{"compound": "Cu3AgGe2S4Se2", "space_group": "P1, triclinic", "method": "PET-OMat-S (machine-learned potential)", "Hill shear modulus [GPa]": 24.39, "polycrystalline Young's modulus (Hill) [GPa]": 64.81, "Poisson's ratio νH in the Hill approximation": 0.329, "isotropic aggregate VP [km/s]": 4.439, "speed of sound (shear waves, polycrystal) [km/s]": 2.243, "Debye temperature derived from elastic moduli [K]": 272.1}
{"compound": "Pt3Cu7", "space_group": "Cm, monoclinic", "method": "PET-OMat-S (machine-learned potential)", "Hill shear modulus [GPa]": 45.94, "polycrystalline Young's modulus (Hill) [GPa]": 126.2, "Poisson's ratio νH in the Hill approximation": 0.373, "isotropic aggregate VP [km/s]": 4.173, "speed of sound (shear waves, polycrystal) [km/s]": 1.875, "Debye temperature derived from elastic moduli [K]": 267.1}
{"compound": "Hf4C3Se", "space_group": "Cmmm, orthorhombic", "method": "MACE-MPA-0 (machine-learned potential)", "Hill shear modulus [GPa]": 120.0, "polycrystalline Young's modulus (Hill) [GPa]": 304.5, "Poisson's ratio νH in the Hill approximation": 0.268, "isotropic aggregate VP [km/s]": 5.595, "speed of sound (shear waves, polycrystal) [km/s]": 3.149, "Debye temperature derived from elastic moduli [K]": 430.6}
{"compound": "Ca2Si3O8", "space_group": "C2/m", "method": "MACE-MPA-0 (machine-learned potential)", "Hill shear modulus [GPa]": 69.79, "polycrystalline Young's modulus (Hill) [GPa]": 183.2, "Poisson's ratio νH in the Hill approximation": 0.312, "isotropic aggregate VP [km/s]": 8.564, "speed of sound (shear waves, polycrystal) [km/s]": 4.474, "Debye temperature derived from elastic moduli [K]": 676.0}
{"compound": "La4PTe2S", "space_group": "P2/m, monoclinic", "method": "MACE-MPA-0 (machine-learned potential)", "Hill shear modulus [GPa]": 32.42, "polycrystalline Young's modulus (Hill) [GPa]": 81.99, "Poisson's ratio νH in the Hill approximation": 0.265, "isotropic aggregate VP [km/s]": 4.101, "speed of sound (shear waves, polycrystal) [km/s]": 2.321, "Debye temperature derived from elastic moduli [K]": 246.9}
{"compound": "Mg4Co8Al3Si", "space_group": "Pm-3m, cubic", "method": "DFT (PBEsol)", "Hill shear modulus [GPa]": 102.7, "polycrystalline Young's modulus (Hill) [GPa]": 252.7, "elastic constant C11 [GPa]": 269.5, "elastic constant C12 [GPa]": 99.49, "elastic constant C44 [GPa]": 116.5, "Poisson's ratio νH in the Hill approximation": 0.230}
{"compound": "Pb2Ge2SSe3", "space_group": "Cmmm, orthorhombic", "method": "PET-OMat-S (machine-learned potential)", "Hill shear modulus [GPa]": 26.68, "polycrystalline Young's modulus (Hill) [GPa]": 68.14, "Poisson's ratio νH in the Hill approximation": 0.277, "isotropic aggregate VP [km/s]": 3.623, "speed of sound (shear waves, polycrystal) [km/s]": 2.013, "Debye temperature derived from elastic moduli [K]": 224.9}
{"compound": "PbMg2O3", "space_group": "Immm, orthorhombic", "method": "MACE-MPA-0 (machine-learned potential)", "Hill shear modulus [GPa]": 53.77, "polycrystalline Young's modulus (Hill) [GPa]": 139.2, "Poisson's ratio νH in the Hill approximation": 0.294, "isotropic aggregate VP [km/s]": 5.319, "speed of sound (shear waves, polycrystal) [km/s]": 2.873, "Debye temperature derived from elastic moduli [K]": 407.0}
{"compound": "Ti5Co4Pt", "space_group": "P4/mmm, tetragonal", "method": "EAM (force field)", "remark": "doubtful: it relaxed to a cell whose proportions differ from the given one's by over 8%", "Hill shear modulus [GPa]": 40.72, "polycrystalline Young's modulus (Hill) [GPa]": 111.6, "elastic constant C11 [GPa]": 186.6, "elastic constant C12 [GPa]": 99.86, "elastic constant C13 [GPa]": 141.2, "elastic constant C33 [GPa]": 162.6}
{"compound": "TaNb2", "space_group": "Cmmm, orthorhombic", "method": "SevenNet-l3i5 (machine-learned potential)", "Hill shear modulus [GPa]": 9.24, "polycrystalline Young's modulus (Hill) [GPa]": 27.25, "Poisson's ratio νH in the Hill approximation": 0.475, "isotropic aggregate VP [km/s]": 4.183, "speed of sound (shear waves, polycrystal) [km/s]": 0.913, "Debye temperature derived from elastic moduli [K]": 117.8}
{"compound": "Rb2LaBiTe4", "space_group": "P2/m", "system": "at 1 GPa", "method": "PET-OMat-S (machine-learned potential)", "Hill shear modulus [GPa]": 15.20, "polycrystalline Young's modulus (Hill) [GPa]": 38.76, "Poisson's ratio νH in the Hill approximation": 0.275, "isotropic aggregate VP [km/s]": 3.007, "speed of sound (shear waves, polycrystal) [km/s]": 1.675, "Debye temperature derived from elastic moduli [K]": 163.2}
{"compound": "Cs2PdNiH6", "space_group": "P-3m1, trigonal", "method": "MACE-MPA-0 (machine-learned potential)", "Hill shear modulus [GPa]": 11.27, "polycrystalline Young's modulus (Hill) [GPa]": 30.26, "elastic constant C11 [GPa]": 44.78, "elastic constant C12 [GPa]": 22.69, "elastic constant C13 [GPa]": 8.94, "elastic constant C33 [GPa]": 137.5}
{"compound": "Hg2MnPN4", "space_group": "Fmm2, orthorhombic", "method": "DFT (PBEsol)", "Hill shear modulus [GPa]": 51.92, "polycrystalline Young's modulus (Hill) [GPa]": 140.5, "max. Γ phonon freq. (computed cell) [cm-1]": 838.4, "maximum site-projected spin moment [Bohr magnetons]": 3.179, "Poisson's ratio νH in the Hill approximation": 0.353, "isotropic aggregate VP [km/s]": 5.060}
{"compound": "Ba2SrInO", "space_group": "P4/mmm, tetragonal", "method": "MACE-MPA-0 (machine-learned potential)", "Hill shear modulus [GPa]": 21.17, "polycrystalline Young's modulus (Hill) [GPa]": 52.64, "elastic constant C11 [GPa]": 54.20, "elastic constant C12 [GPa]": 17.78, "elastic constant C13 [GPa]": 25.99, "elastic constant C33 [GPa]": 62.63}
{"compound": "SrTlO6I", "space_group": "P312", "method": "r2SCAN meta-GGA", "Hill shear modulus [GPa]": 35.54, "polycrystalline Young's modulus (Hill) [GPa]": 93.58, "elastic constant C11 [GPa]": 178.3, "elastic constant C12 [GPa]": 105.5, "elastic constant C13 [GPa]": 48.61, "elastic constant C33 [GPa]": 87.03}
{"compound": "Sn2HgSeTe2", "space_group": "I4/mmm, tetragonal", "method": "SevenNet-l3i5 (machine-learned potential)", "Hill shear modulus [GPa]": 11.27, "polycrystalline Young's modulus (Hill) [GPa]": 29.15, "elastic constant C11 [GPa]": 44.08, "elastic constant C12 [GPa]": 23.33, "elastic constant C13 [GPa]": -1.40, "elastic constant C33 [GPa]": 83.34}
{"compound": "SrCd2N2", "space_group": "P-3m1, trigonal", "method": "vdW-DF3-opt2", "Hill shear modulus [GPa]": 51.09, "polycrystalline Young's modulus (Hill) [GPa]": 129.7, "elastic constant C11 [GPa]": 169.2, "elastic constant C12 [GPa]": 55.68, "elastic constant C13 [GPa]": 67.87, "elastic constant C33 [GPa]": 127.9}
{"compound": "Fe3Co2PdNi6", "space_group": "Pm, monoclinic", "method": "EAM (force field)", "Hill shear modulus [GPa]": 57.08, "polycrystalline Young's modulus (Hill) [GPa]": 152.4, "Poisson's ratio νH in the Hill approximation": 0.335, "isotropic aggregate VP [km/s]": 5.069, "speed of sound (shear waves, polycrystal) [km/s]": 2.525, "Debye temperature derived from elastic moduli [K]": 373.7}
{"compound": "Hf3Pd4Si4", "space_group": "Immm", "system": "on the lattice of Nb3Pd4Si4", "method": "DFT (PBEsol)", "Hill shear modulus [GPa]": 107.0, "polycrystalline Young's modulus (Hill) [GPa]": 276.6, "Poisson's ratio νH in the Hill approximation": 0.292, "isotropic aggregate VP [km/s]": 5.806, "speed of sound (shear waves, polycrystal) [km/s]": 3.147, "Debye temperature derived from elastic moduli [K]": 424.0}
{"compound": "Y2AsBi", "space_group": "P4/mmm", "method": "MACE-MPA-0 (machine-learned potential)", "Hill shear modulus [GPa]": 39.89, "polycrystalline Young's modulus (Hill) [GPa]": 98.50, "elastic constant C11 [GPa]": 111.9, "elastic constant C12 [GPa]": 51.71, "elastic constant C13 [GPa]": 20.67, "elastic constant C33 [GPa]": 147.0}
{"compound": "Ir7Sb", "space_group": "Fm-3m, cubic", "method": "PET-OMat-S (machine-learned potential)", "Hill shear modulus [GPa]": 153.8, "polycrystalline Young's modulus (Hill) [GPa]": 393.7, "elastic constant C11 [GPa]": 446.2, "elastic constant C12 [GPa]": 223.8, "elastic constant C44 [GPa]": 191.2, "Poisson's ratio νH in the Hill approximation": 0.280}
{"compound": "TlPtBiO6", "space_group": "P312, trigonal", "method": "MACE-MPA-0 (machine-learned potential)", "Hill shear modulus [GPa]": 37.39, "polycrystalline Young's modulus (Hill) [GPa]": 97.80, "elastic constant C11 [GPa]": 166.5, "elastic constant C12 [GPa]": 78.89, "elastic constant C13 [GPa]": 52.98, "elastic constant C33 [GPa]": 98.85}
{"compound": "MnIr2", "space_group": "Cmcm, orthorhombic", "method": "SevenNet-0 (machine-learned potential)", "remark": "not the ground state", "Hill shear modulus [GPa]": 42.14, "polycrystalline Young's modulus (Hill) [GPa]": 119.9, "Poisson's ratio νH in the Hill approximation": 0.423, "isotropic aggregate VP [km/s]": 4.220, "speed of sound (shear waves, polycrystal) [km/s]": 1.543, "Debye temperature derived from elastic moduli [K]": 217.8}
{"compound": "NiCu3Al3", "space_group": "R3m, rhombohedral", "method": "PET-OMat-S (machine-learned potential)", "Hill shear modulus [GPa]": 42.21, "polycrystalline Young's modulus (Hill) [GPa]": 113.3, "elastic constant C11 [GPa]": 174.9, "elastic constant C12 [GPa]": 100.9, "elastic constant C13 [GPa]": 67.91, "elastic constant C33 [GPa]": 260.7}
{"compound": "Ni7Ag4", "space_group": "C2/m, monoclinic", "method": "SevenNet-l3i5 (machine-learned potential)", "Hill shear modulus [GPa]": 42.57, "polycrystalline Young's modulus (Hill) [GPa]": 116.4, "Poisson's ratio νH in the Hill approximation": 0.367, "isotropic aggregate VP [km/s]": 4.650, "speed of sound (shear waves, polycrystal) [km/s]": 2.132, "Debye temperature derived from elastic moduli [K]": 299.8}
{"compound": "ScB6As7", "space_group": "R3", "system": "on the lattice of AlB6As7", "method": "DFT (PBEsol)", "Hill shear modulus [GPa]": 34.55, "polycrystalline Young's modulus (Hill) [GPa]": 95.11, "elastic constant C11 [GPa]": 165.2, "elastic constant C12 [GPa]": 97.71, "elastic constant C13 [GPa]": 98.91}
{"compound": "SrCu3Ge4O12", "space_group": "Im-3, cubic", "method": "DFT (PBEsol)", "Hill shear modulus [GPa]": 124.1, "polycrystalline Young's modulus (Hill) [GPa]": 311.3, "elastic constant C12 [GPa]": 123.8, "elastic constant C44 [GPa]": 119.8, "maximum site-projected spin moment [Bohr magnetons]": 0.595, "speed of sound (shear waves, polycrystal) [km/s]": 4.352}
{"compound": "Mo4NiGaC2", "space_group": "P-6m2, hexagonal", "method": "SevenNet-0 (machine-learned potential)", "Hill shear modulus [GPa]": 52.78, "polycrystalline Young's modulus (Hill) [GPa]": 146.4, "elastic constant C11 [GPa]": 268.6, "elastic constant C12 [GPa]": 155.6, "elastic constant C13 [GPa]": 198.1, "elastic constant C33 [GPa]": 339.0}
{"compound": "NaCaLaBr6", "space_group": "P3, trigonal", "system": "on the lattice of NaPbLaBr6", "method": "MACE-MPA-0 (machine-learned potential)", "Hill shear modulus [GPa]": 9.63, "polycrystalline Young's modulus (Hill) [GPa]": 25.79, "elastic constant C11 [GPa]": 37.38, "elastic constant C12 [GPa]": 17.84, "elastic constant C13 [GPa]": 24.01, "elastic constant C33 [GPa]": 33.93}
{"compound": "GaInBi2", "space_group": "Ama2", "method": "PET-OMAD-S (machine-learned potential)", "Hill shear modulus [GPa]": 14.92, "polycrystalline Young's modulus (Hill) [GPa]": 39.43, "Poisson's ratio νH in the Hill approximation": 0.321, "isotropic aggregate VP [km/s]": 2.803, "speed of sound (shear waves, polycrystal) [km/s]": 1.439, "Debye temperature derived from elastic moduli [K]": 147.1}
{"compound": "AuIn3Sb2Te2", "space_group": "P-4m2", "method": "DFT (PBEsol)", "Hill shear modulus [GPa]": 17.18, "polycrystalline Young's modulus (Hill) [GPa]": 45.83, "elastic constant C11 [GPa]": 73.34, "elastic constant C12 [GPa]": 26.15, "elastic constant C13 [GPa]": 38.77, "elastic constant C33 [GPa]": 60.13}
{"compound": "LiAg2BiSe4", "space_group": "I-4, tetragonal", "method": "PET-MAD-S 1.6 (machine-learned potential)", "Hill shear modulus [GPa]": 6.66, "polycrystalline Young's modulus (Hill) [GPa]": 18.79, "elastic constant C11 [GPa]": 40.69, "elastic constant C12 [GPa]": 37.33, "elastic constant C13 [GPa]": 31.37, "elastic constant C33 [GPa]": 39.15}